DFT results

According to rev-vdW-DF2, the band of the bend of NH bonded to two Si (3 modes per cell) at the reacting site before the step N-H* + Hf(OMe)4 → N-Hf(OMe)3* + MeOH on β-Si<sub>3</sub>N<sub>4</sub>(0001) surface terminated with 6.0 NH<sub>2</sub> and 6.0 NH per nm² (cell covering 1.5 square nanometres) (remark: such values missed their lab check in r2SCAN+rVV10) has a harmonic wavenumber (intensity-weighted mean) of 1190 cm-1.

According to r2SCAN+rVV10, Si,C-codoped wurtzite Al<sub>0.75</sub>Sc<sub>0.25</sub>N with 4.17% of the cation sites occupied by Si and 4.17% of the anion sites by C (fully relaxed Al<sub>34</sub>Sc<sub>12</sub>Si<sub>2</sub>C<sub>2</sub>N<sub>46</sub> supercell, one special quasi-random structure) (remark: the same calculation in HSE06 missed its lab check) has a theoretical band gap (counting any defect levels) of 3.31 eV.

According to scalar-relativistic Hartree-Fock, a free pair of neutral magnesium and arsenic atoms (most stable electronic state found, E = 0 for the dissociated atoms) (remark: not checked against measurements) has an interaction energy (0.5 Å apart) of 803.3 eV, an interaction energy (0.6 Å apart) of 475.2 eV, an interaction energy (0.7 Å apart) of 279.9 eV, an interaction energy (0.8 Å apart) of 166.6 eV, an interaction energy (0.9 Å apart) of 103.4 eV and an interaction energy (1 Å apart) of 67.39 eV.

At the rev-vdW-DF2 level, the reaction C2* → 2 C* on Si-terminated IrSi(011) (axes b < a < c) (remark: this method missed its lab check; a lower path, on which other bonds change too, may exist) shows an activation barrier from the adsorbed reactant of 2.48 eV.

According to r2SCAN ΔSCF, an In atom (neighbours O at 2.16, 2.18, 2.19 and 2.25 Å; H at 1.78 Å; nearest metal Ga at 2.93 Å; 1.78 Å from the defect) at an O vacancy holding two H (charge 0; as two H on metals; the missing O was bonded to 2 In and 1 Zn; nearest metals In at 2.0 Å, Zn at 2.3 Å, In at 2.4 Å, Ga at 2.8 Å and Ga at 3.4 Å) in amorphous oxide with a metal composition of In:Ga:Zn = 3:2:1 (remark: not checked against measurements; a learned potential made the glass) has a core-level In 3d binding-energy shift (relative to its element's mean in the defect-free film) of 0.63 eV.

According to DFT-LDA, the perovskite phase of CdTiO<sub>3</sub> (stress-free, space group Pna21, pseudocubic axes a ≤ b ≤ c) (remark: not checked against measurements) has a mean bond angle at the anions that join octahedra of 148.3 degrees and a largest deviation of a cell angle from 90° of 1.4 degrees.

According to rev-vdW-DF2, Ge in place of one Pd atom in the top plane of the Pd(100) surface (remark: this method missed its lab check on pure metals) has a substitution energy (Ge taken from solid Ge, Pd returned to solid Pd) of -2.05 eV and a segregation energy (from the like site 3.9 Å deep, negative if this site is favored) of -0.33 eV.

At the RPBE//rev-vdW-DF2 level, the reaction 6/13 Al3Ta(s) + Al(CH3)2Cl(g) → 0.5128 Al4C3(s) + 1/3 AlCl3(s) + 6/13 TaC(s) + 3 H2(g) (remark: this method missed its lab check, putting depositions too far uphill) shows an electronic reaction energy of 1.08 eV, a reaction free energy with each gas at 1 bar (200 °C) of -0.02 eV, a reaction free energy with each gas at 1 bar (300 °C) of -0.14 eV and a reaction free energy with each gas at 1 bar (400 °C) of -0.27 eV.

At the optB88-vdW//r2SCAN+rVV10 level, MoCl5 adsorbed on a full inhibitor layer of (3-aminopropyl)triethoxysilane (bound by APTES + H* → SiC7H18NO2* + C2H6O; 1.4 per nm²) on OH-terminated amorphous SiO<sub>2</sub> (4.1 OH nm⁻²) (cell footprint 1.45 nm²) (remark: not checked against measurements; one patch of a glass that a learned potential made; the slab has a lower form) shows a molecular adsorption energy (negative if bound) of -0.87 eV.

At the optB88-vdW//rev-vdW-DF2 level, RhCl(PF3) on the Al/Rh-terminated (110) surface of RhAl (remark: the same calculation in rev-vdW-DF2 missed its lab check; some starts fell apart, so it may be short-lived) shows a formation energy (against Rh(s), HCl(g), HF(g), PH3(g) and H2(g)) of -3.84 eV.

According to r2SCAN meta-GGA, 1/2[1-10](111) slip in zinc telluride (F-43m, no. 216) (shuffle plane, n-type with a carrier density of 2×10²⁰ cm⁻³) (remark: not checked against measurements) has a unstable stacking fault energy (relaxed only along the normal) of 724 mJ/m², a fraction of the slip at the energy's maximum (relaxed only along the normal) of 0.5 and a greatest restoring stress (relaxed only along the normal) of 5.58 GPa.

According to r2SCAN meta-GGA, a Ga atom (bonded to 5 O; 3.75 Å from the defect) at an O vacancy holding one H (charge -1; as H on metal; the missing O was bonded to 3 In and 1 Zn; nearest metals In at 1.9 Å, In at 2.2 Å, In at 2.2 Å, In at 2.4 Å and Zn at 2.9 Å) in amorphous oxide with a metal composition of In:Ga:Zn = 4:2:3 (remark: such values missed their lab check; a learned potential made the glass; it may ionize in a larger cell; metals trap two of the electrons, and in HSE06 such forms are almost never as stable as charge +1) has a quadrupole coupling C_Q of ⁷¹Ga of 22.0 MHz and a field-gradient asymmetry η of 0.32.

According to rev-vdW-DF2, HCOO adsorbed on Ir(211) (remark: this method missed its lab check) has a formation energy (against H2O(g), CH4(g) and H2(g)) of 0.42 eV.

According to ωB97X-D3(BJ), the reactant complex of the gas-phase silylation Ni(acac)2 + Si2H6 → Ni(SiH3)(acac) + SiH3OC(CH3)(CHC(CH3)(O)) (triplet; acac: acetylacetonate) has a Si-O distance (bond that the reaction forms) of 3.07 Å and a Si-O Mayer bond order (bond that the reaction forms) of 0.02.

According to ωB97M-V//ωB97X-D3(BJ), the CO⁺ + IrH(CO)<sub>2</sub> + 2e⁻ fragmentation channel of gas-phase IrH(CO)<sub>3</sub> under electron impact (remark: not checked against measurements) has a thermochemical threshold energy at 0 K of 16.16 eV.

At the r2SCAN+rVV10 level, an unsupported (001) nanosheet comprising 6 cationic layers of t-HfO<sub>2</sub> (P42/nmc) (planes indexed using lattice constants 3.6, 3.6, 5.2 Å, surface oxygen replaced by NH, 1 on each face of the 25 Å² cell) (remark: not checked against measurements; it may have no barrier to the lower form; only metastable) shows a change from the bulk in the spacing between cation layers 1 and 2 (counted from the surface, mean of both faces) of 0.5 %, a change from the bulk in the spacing between cation layers 2 and 3 (counted from the surface, mean of both faces) of 0.7 % and a change from the bulk in the spacing between cation layers 3 and 4 (counted from the surface, mean of both faces) of 0.5 %.

According to LDA on r2SCAN+rVV10 geometries, an unsupported 10-cation-layer slab model of the rutile (P42/mnm) TiO<sub>2</sub> (001) surface (2×2 supercell, 4 H<sub>2</sub>O adsorbed on each surface per 84 Å² cell) (remark: the same calculation in r2SCAN+rVV10 missed its lab check) has a surface energy (mean of both faces, relative to the crystal and free H2O at 0 K) of 0.23 J/m2 and an energy change from the bare film (per H2O taken up, negative if favorable) of -1.777 eV.

According to r2SCAN meta-GGA, Be on Al's site at the I1 stacking fault on (0001) in AlN (P63mc) (charge -1) has a Bader charge of Be (on the site nearest the fault plane) of 1.73 e, a distance from Be to its nearest atom (on the site nearest the fault plane) of 1.836 Å, a Bader charge of Be (far from the fault) of 1.73 e and a distance from Be to its nearest atom (far from the fault) of 1.827 Å.

At the harmonic transition-state theory on optB88-vdW//rev-vdW-DF2 level, the reaction CHCHCHCHCHCC* + O* → CCHCHCHCHCC* + OH* on Mo(110) (remark: the same calculation in rev-vdW-DF2 missed its lab check on barriers) shows a log10 of the forward rate constant in s⁻¹ (200 °C, per site at unit coverages) of -3.4, a log10 of the forward rate constant in s⁻¹ (300 °C, per site at unit coverages) of -0.6, a log10 of the forward rate constant in s⁻¹ (400 °C, per site at unit coverages) of 1.4 and a log10 of the backward rate constant in s⁻¹ (300 °C, per site at unit coverages) of 6.6.

According to r2SCAN+rVV10 + harmonic transition-state theory on rescaled r2SCAN geometries and vibrations, hydrogen diffusing interstitially in Al<sub>3</sub>Ni<sub>2</sub> (P-3m1, no. 164) (excluding tunneling effects, slowest principal axis of D, little anisotropy) (remark: not checked against measurements) has a log10 of the diffusivity in m²/s (100 °C) of -14.7, a log10 of the diffusivity in m²/s (400 °C) of -10.7, a log10 of the diffusivity in m²/s (800 °C) of -9.0, an activation energy of diffusion (Arrhenius slope at 400 °C) of 0.65 eV and a log10 of the diffusion prefactor D0 in m²/s (400 °C) of -5.9.

At the r2SCAN+rVV10 level, a free-standing (100)-cut slab of CaF₂-type CeO<sub>2</sub> (Fm-3m) containing 7 cation planes (no adsorbates) (remark: not checked against measurements) shows a mean bond length of O bound to 2 cations (at the surface) of 2.17 Å, a mean Bader charge of O bound to 2 cations (at the surface) of -1.12 e, a mean bond length of O bound to 4 cations (at the surface) of 2.37 Å and a mean Bader charge of O bound to 4 cations (at the surface) of -1.22 e.

At the PBE0-D3(BJ)/SMD//B3LYP-D4 level, the SiH<sub>3</sub>-H + H<sub>2</sub>O<sub>2</sub> reaction (Si–H oxidation, aqueous) (oxidation in a single elementary step, 1 molar etchant, 3 more waters included explicitly) (remark: this method missed its lab check; the change with temperature is unreliable) shows a log10 of the Eyring rate per bond in s⁻¹ (80 °C, 1 mol/L of etchant) of -7.2.

At the r2SCAN+rVV10 level, the reaction O-H* + MoO2Cl2 → O-MoO2Cl* + HCl at a full inhibitor layer of ethanol (bound by EtOH + OH* → C2H5O* + H2O; 3.4 per nm²), less one molecule per cell, on a-WO<sub>3</sub> surface (4.1 OH nm⁻²) representing the native oxide of tungsten (cell footprint 1.46 nm²) (remark: not checked against measurements; one patch of a glass that a learned potential made) shows a reaction energy (from the separated reactants to the adsorbed products) of -0.44 eV and a reaction energy (from the separated reactants to the separated products) of -0.01 eV.

At the HSE06 hybrid DFT level, an O vacancy near the interface of orthorhombic Hf0.5Zr0.5O2(100) on amorphous SiO2 (5.9 Å into the orthorhombic Hf0.5Zr0.5O2 from interface 1, at a site bonded to 1 Hf + 2 Zr) (remark: one site in one model) shows a net spin moment (charge state -2) of 0.00 μB and a shortest distance across the vacancy, Zr-Zr (charge state -2) of 3.28 Å.